crystal & case & method & remark & standard deviation of per-atom Ga 1s binding-energy shifts in the initial-state approximation [eV] & minimum initial-state ΔBE(Ga 1s) referenced to the average BE [eV] & maximum initial-state Ga 1s binding-energy shift relative to the mean over these atoms [eV] \\
\hline
amorphous ternary oxide containing indium and gallium in a mole ratio of 2 to 1 & 24 Ga atoms, defect-free, quenched sample 3 & r²SCAN & not checked against measurements; a learned potential made the glass & 0.30 & -0.70 & 0.50 \\
amorphous ternary oxide containing indium and gallium in a mole ratio of 1 to 2 & 48 Ga atoms, defect-free, quenched sample 4 & r²SCAN & not checked against measurements; a learned potential made the glass & 0.27 & -0.67 & 0.59 \\
Ga$_{2}$O$_{3}$ in the amorphous phase & 72 Ga atoms, defect-free, quenched sample 8 & r²SCAN & not checked against measurements; a learned potential made the glass & 0.23 & -0.56 & 0.47 \\